HSE06 gives a neutral Sc vacancy (16-fold site) in Sc3Ni7B2 (C2/m) (36-atom cell, from the pure elements) (remark: doubtful: it includes the strain energy of another functional's geometry) an E_form of 1.39 eV.
SevenNet-0 (machine-learned potential) predicts that lead at the magnesium position (PbMg) (site 3 of 3) in Mg₃NbIr₄ (P4/mmm) (1 in every 12 substituted) has a ΔE_sub of 1.71 eV.
GAM predicts that ScCu₄Al (F4̄3m) has a D(E) averaged from about 0.4 eV below to about 0.4 eV above E_F of 0.308 states/eV per atom.
BEEF-vdW predicts that lead at the yttrium position (PbY) in CaY₂O₄ (Fd3̄m) (1 in every 16 substituted) has a total spin moment m_s of the cell of 0.999 μB and a maximum site-projected spin moment of 0.235 μB.
r2SCAN gives the Sr₆ZnBi₂(101̄0) surface (P6̄2m) (15.3 Å thick film) a D(E) averaged from about 0.2 eV below to about 0.2 eV above E_F of 0.538 states/eV per atom.
SOGGA predicts that Cl substituting for O in La5Sn3O (Fmmm) (1 in 4) (remark: doubtful: it includes the strain energy of another functional's geometry) has a ΔE_sub of 3.25 eV.
HSE06 gives Ta2Mn3Au (P63/mmc) a theoretical energy band gap of 0.00 eV.
r2SCAN predicts that SrMg₆Zn₄ (P6̄m2) has a unit-cell edge length a of 7.744 Å, a cell length c of 4.478 Å, a ρ of 3.534 g cm⁻³, an average nearest-neighbor distance of 2.807 Å and an average bond length from Sr to its 18 closest atoms of 3.690 Å.
r2SCAN predicts that a (100) film of CuAl8 (about 8 Å thick ({110} on the underlying cubic axes)) has a D(E) averaged from about 0.2 eV below to about 0.2 eV above E_F of 0.319 states/eV per atom.
LDA predicts that silver at the tantalum position (AgTa) in TaIrSi (Pnma) (doped with 25% silver) has a D(E) averaged from about 0.4 eV below to about 0.4 eV above E_F of 0.538 states/eV per atom.
r2SCAN gives the CaMnFeGe₂(1 0 0) surface (I4̄m2) (7.7 Å thick film) (remark: doubtful: it includes the strain energy of another functional's geometry) a surface energy per unit area of 1.36 J m-2.
HSE12 predicts that the Pb₄S₂SeTe(101̄0) surface (R3̄m) (5.0 Å thick film) has an ionization potential of 5.30 eV.
sX-LDA gives the BaSrZnP₂(1 0 0) surface (Cmc2₁) (8.5 Å thick film) a theoretical energy band gap of 0.86 eV.
HSE06 predicts that Li substituting for Mg in MgPtGa3 (I4mm) (20% Li) has a D(E) averaged from about 0.4 eV below to about 0.4 eV above E_F of 0.313 states/eV per atom.
WC gives the TaNb₄Mn₅(1 0 1) surface (P4/mmm) (8.9 Å thick film) (remark: doubtful: it includes the strain energy of another functional's geometry) a surface energy per unit area of 3.62 J m-2.
r2SCAN predicts that the TaTi₂O₆(112̄0) surface (P3̄1m) (7.4 Å thick film) has a work function Φ of 4.49 eV.